Calculated properties

GGA-PBEsol predicts that the (100) surface of W2MoSi6 (C2/m) (11.7 Å film) has an electronic density of states near the Fermi level (within about 0.2 eV) of 0.459 states/eV per atom.

DFT-LDA predicts that an isolated sheet of NbSSe (R3m, #160) (number of layers: 3) has an electronic density of states near the Fermi level (within about 0.2 eV) of 0.902 states/eV per atom.

GGA-PBEsol predicts that the (100) surface of rutile VO2 (P42/mnm) (11.3 Å film) has an electronic density of states near the Fermi level (within about 0.2 eV) of 0.439 states/eV per atom.

GGA-PBE predicts that a (110) slab of Fe2CoNi (P4/mmm, #123) (6.2 Å thick layer) (remark: doubtful) has an electronic density of states near the Fermi level (within about 0.2 eV) of 0.871 states/eV per atom.

DFT-LDA predicts that a (001) slab of C49-TiSi2 (3.5 Å thick layer) has an electronic density of states near the Fermi level (within about 0.2 eV) of 0.722 states/eV per atom.

WC gives a (0001) slab of hcp Ag (4.8 Å thick layer) an electronic density of states near the Fermi level (within about 0.2 eV) of 0.303 states/eV per atom.

GGA-PBE predicts that a (110) slab of B2 TiRu (Pm-3m, #221) (10.9 Å thick layer) has an electronic density of states near the Fermi level (within about 0.2 eV) of 0.717 states/eV per atom.

BLYP predicts that a (11-20) slab of Co2AsI (P-6m2, #187) (9.0 Å thick layer) has an electronic density of states near the Fermi level (within about 0.2 eV) of 1.023 states/eV per atom.

GGA-PBEsol gives a (100) slab of PbSn (Pmma, #51) (11.9 Å thick layer) an electronic density of states near the Fermi level (within about 0.2 eV) of 0.428 states/eV per atom.

GGA-PBE gives the (11-20) surface of MoRu (P-6m2) (8.3 Å film) an electronic density of states near the Fermi level (within about 0.2 eV) of 1.056 states/eV per atom.

GGA-PBEsol predicts that a (0001) slab of TiOF (R-3m, #166) (17.3 Å thick layer) has an electronic density of states near the Fermi level (within about 0.2 eV) of 0.718 states/eV per atom, a spin polarization near the Fermi level of 95.38 % and a largest single-site spin moment (m_max) of 0.937 Bohr magnetons.

WC predicts that the (111) surface of Cu3Pt (Pm-3m) (8.5 Å film) has an electronic density of states near the Fermi level (within about 0.2 eV) of 0.373 states/eV per atom.

BLYP+U predicts that a (101) slab of CuO (P42/mmc, #131) (7.6 Å thick layer) has an electronic density of states near the Fermi level (within about 0.2 eV) of 0.634 states/eV per atom.

rev-vdW-DF2 gives an isolated sheet of PtSeTe (P3m1, #156) (1L) an electronic density of states near the Fermi level (within about 0.2 eV) of 0.286 states/eV per atom.

r²SCAN predicts that a (100) slab of Hf3Ge2 (P4/mbm, #127) (3.5 Å thick layer) has an electronic density of states near the Fermi level (within about 0.2 eV) of 1.264 states/eV per atom.

GGA-PBE predicts that a (010) slab of TiNbSi4 (Amm2, #38) (5.3 Å thick layer) has an electronic density of states near the Fermi level (within about 0.2 eV) of 0.659 states/eV per atom.

GGA-PBEsol predicts that a (100) slab of MnFeNi2 (I-4m2, #119) (5.3 Å thick layer) has an electronic density of states near the Fermi level (within about 0.2 eV) of 1.052 states/eV per atom, a spin polarization near the Fermi level of -46.23 % and a largest single-site spin moment (m_max) of 3.931 Bohr magnetons.

GGA-PBE gives the (001) surface of rock-salt InN (Fm-3m) (7.0 Å film) (remark: doubtful) an electronic density of states near the Fermi level (within about 0.2 eV) of 0.121 states/eV per atom.

r²SCAN gives PtNiGeSi (P21/m, #11) an electronic density of states near the Fermi level (within about 0.2 eV) of 0.346 states/eV per atom.

PW91 predicts that the (110) surface of B2 NiAl (Pm-3m) (10.1 Å film) has an electronic density of states near the Fermi level (within about 0.2 eV) of 0.493 states/eV per atom.

GGA-PBEsol gives a (111) slab of Ta (Im-3m, #229) (13.3 Å thick layer) an electronic density of states near the Fermi level (within about 0.2 eV) of 1.294 states/eV per atom.

r²SCAN+SOC gives VNbN2 (Cmc21) an electronic density of states near the Fermi level (within about 0.2 eV) of 0.107 states/eV per atom.

WC predicts that a (001) slab of Pt2Mo-type VNi2 (Immm, #71) (15.0 Å thick layer) has an electronic density of states near the Fermi level (within about 0.2 eV) of 1.093 states/eV per atom.

GGA-PBE predicts that a (100) slab of TiPdSi2 (Pmn21, #31) (7.8 Å thick layer) has an electronic density of states near the Fermi level (within about 0.2 eV) of 0.544 states/eV per atom.